Computed values

product complex of the gas-phase protolysis Cu(hfac)(vtms) + HI → Cu(vtms)I + Hhfac, singlet; Hhfac: hexafluoroacetylacetone (enol), hfac: hexafluoroacetylacetonate, vtms: vinyltrimethylsilane, SiC5H12 by ωB97X-D3(BJ) → entropy with respect to the infinitely separated reactants (298 K, 1 bar) -141.3 J/(mol K), net Hirshfeld charge on the first reactant moiety 0.24 e